Simulation summary

ScZr3Ti2 (P-62m) by r2SCAN → formation energy per atom 0.06 eV per atom
La2AgAl7 (P-4m2) by r2SCAN → formation energy per atom -0.42 eV per atom
K2Hf(PO4)2 (P-3) by r2SCAN → formation energy per atom -2.84 eV per atom
trigonal LiYPd2Ge2 (P-3m1) by r2SCAN → formation energy per atom -0.79 eV per atom
tetragonal Ca2MnNi3As4 (P-4m2) by r2SCAN → formation energy per atom -0.74 eV per atom
tetragonal ScTi2Al4 (I4/mmm) by r2SCAN → formation energy per atom -0.45 eV per atom
Sr2Ga (C2/m) by r2SCAN → formation energy per atom -0.29 eV per atom
Tl3La2ScTe6 (C2/m) by r2SCAN+rVV10 → formation energy per atom -1.22 eV per atom